Calculated properties

According to DFT-r2SCAN, CaYAlO4 (I4mm) has a compression modulus of 180 GPa.